## NH2-terminated α-cristobalite SiO2(101) (4.9 NH2/nm²), reaction N-H* + RuCp2 → N-Ru(C5H5)* + CpH (RuCp2 = bis(cyclopentadienyl)ruthenium), 1.63 nm² periodic slab model
r2SCAN+rVV10 results
remark: the slab has a lower form; the surface is metastable, as it has a lower form
ZPE correction to E_TS (reference: separated reactants): -0.11 eV

## amorphous HfO2 with 6.7 OH/nm², reaction O-H* + GaMe3 → O-GaMe2* + CH4 (GaMe3 = trimethylgallium) at a full inhibitor layer of aniline (bound by aniline + OH* → C6H6N* + H2O; 4.2 per nm²), less one molecule per cell,, 1.19 nm² slab cell, gas phase at 10 Pa
transition-state theory on rev-vdW-DF2//r2SCAN+rVV10 results
remark: not checked against measurements; one patch of a glass that a learned potential made; with estimated vibrations
log10 of the site-normalised net rate (s⁻¹) at 150 °C, parallel reactions not considered: -3.7
log10 of the site-normalised net rate (s⁻¹) at 250 °C, parallel reactions not considered: -3.7
log10 of the site-normalised net rate (s⁻¹) at 350 °C, parallel reactions not considered: -3.6

## pristine TiN(100), reaction [C4H11Si]* + Ru(tmm)(CO)3 → [C4H11Si]Ru(tmm)(CO)2* + CO (Ru(tmm)(CO)3 = tricarbonyl(trimethylenemethane)ruthenium) at a full inhibitor layer of butylsilane (bound by SiH3(nBu) → SiC4H11* + ½ H2; 5.6 per nm²), 1.78 nm² periodic slab model
optB88-vdW//r2SCAN+rVV10 results
remark: not checked against measurements; from a constrained structure, not a true saddle; other bonds change too
apparent barrier (transition state vs. separated reactants): 6.45 eV

## bare Cu(111), reaction MoO2(acac)2 → MoO(acac)2* + O* (MoO2(acac)2 = bis(acetylacetonato)dioxomolybdenum), 1.48 nm² cell
r2SCAN+rVV10 results
remark: not checked against measurements
reaction energy from the separated reactants to the adsorbed products: -1.21 eV